First-principles data

Formula; System; Method; Remark; Initial-state Ga 1s binding-energy shift (relative to its element's mean in the defect-free film) [eV]; Initial-state Ga 1s binding-energy shift (relative to the same atom without the defect) [eV]
amorphous InGaZnO4 of low density (5.24 g/cm³); "Ga atom (bonded to 4 O; 3.59 Å from the defect) at an O vacancy (charge 0; the missing O was bonded to 1 In, 1 Ga and 1 Zn; nearest metals Ga at 1.5 Å, Zn at 1.7 Å, In at 2.3 Å, Zn at 3.0 Å and Zn at 3.2 Å)"; r²SCAN; "not checked against measurements; a learned potential made the glass; the structure isn't a minimum in HSE06; with the core hole its sign may differ"; -0.13; 0.03